rev-vdW-DF2 run on AlCl3 on Al/Ir-terminated IrAl(110) with 2.9 preadsorbed PF3 per nm², simulation cell of 1.02 nm² in the surface plane finished: minimum adsorbate–surface Al–Ir distance = 2.44 Å, shortest Al(adsorbate)–Al(surface) bond length = 3.12 Å, minimum adsorbate–surface Cl–Al distance = 2.48 Å, d_max(Al-Cl) within the adsorbate = 2.28 Å